{"formula": "adsorbate-free (111) surface of CoSi2 with Si/Co/Si as its top three atomic layers", "case": "surface Co atom (bonded to 7 Si, and to O of the adsorbate; 0.7 Å below the adsorbate-free surface's top heavy atom) beside intact adsorbed HCHO, adsorbate coverage of 0.91 per nm²", "xc": "r2SCAN+rVV10", "shortest Co–Si bond length [Å]": 2.26, "longest Co–Si bond length [Å]": 2.39, "interatomic distance of the Co-O bond (substrate to adsorbate) [Å]": 2.02}
{"formula": "InGaZnO4 in the amorphous phase", "case": "In atom (bonded to 5 O and 1 H; to 6 O without the defect; 2.22 Å from the defect) at an O vacancy holding two H (charge +2; as one H on metal and a hydroxyl; the missing O was bonded to 3 In and 1 Ga; nearest metals In at 2.1 Å, In at 2.2 Å, Ga at 2.3 Å, In at 2.4 Å and Ga at 3.4 Å)", "xc": "LAK on r2SCAN geometries", "remark": "such values missed their lab check, which had only other elements; a learned potential made the glass", "¹¹⁵In quadrupolar coupling constant C_Q [MHz]": 169}
{"formula": "hafnium", "sg": "P63/mmc, hexagonal", "case": "nitrogen interstitial defect, NH3/H2 atmosphere at 1 bar per gas, in the absence of compound formation", "xc": "r2SCAN+rVV10 on rescaled r2SCAN geometries", "remark": "the same calculation in r2SCAN missed its lab check on heats of solution; beyond the dilute limit, so only a formal value", "log₁₀ solubility of N (N/host atomic ratio) at 100 °C": 52.5, "log₁₀ solubility of N (N/host atomic ratio) at 400 °C": 29.7, "log₁₀ solubility of N (N/host atomic ratio) at 800 °C": 19.3}
{"formula": "α-cristobalite SiO2(101) with 4.9 single silanols per nm²", "case": "reaction O-SiMe3* + O → O-SiMe2(CH2)* + OH (hydrogen abstraction by a radical; following O-H* + SiMe3(NMe2) → O-SiMe3* + HNMe2; the grafted Si is bonded to one O of the surface), 1.63 nm² cell", "xc": "r2SCAN+rVV10", "remark": "not checked against measurements", "barrier height referenced to the adsorbed state [eV]": 0.02, "ETS relative to separated reactants [eV]": -0.02, "Eb,rev referenced to the adsorbed products [eV]": 0.35, "overall energy barrier including desorption (largest rise from any state to a later one) [eV]": 0.17}